At the r2SCAN+rVV10 level, Cl2 on amorphous HfO2 bearing 6.7 nm⁻² F (molecular adsorption, coverage 0.84 nm⁻²) (remark: one small patch, and a learned potential made the glass; the surface is metastable, as it has a lower form) shows a shortest Cl-Hf bond length between adsorbate and surface of 3.07 Å and a largest Δr(Cl–Cl) upon adsorption of 0.034 Å.